Calculated properties

monoclinic Mo1 S1 Se4 Te3 W3 (space group Pm), shear strain of +2.25% between the [100] and [010] directions
functional: LDA
remark: doubtful
CBM effective mass: 0.44 m_e